Simulation summary

Task: estimate the HSE06+D3(BJ) result for an extra oxygen atom in an interstitial position near the boundary between HfO2 (amorphous) and WS2 (monolayer) (depth of 3.7 Å in amorphous HfO2 from interface 2, 2 Hf neighbor(s) in charge state 0, 4 Hf neighbor(s) in charge state -2) (remark: one site in one model; shallow levels aren't counted; includes a wider rearrangement of the stack; the defect moves or rebonds away from this site; its depth differs with its charge).
Answer: most stable charge state for E_F at the valence band maximum of monolayer WS2 0.00 e and equilibrium charge state (E_F at the 1L-WS2 CBM) -2 e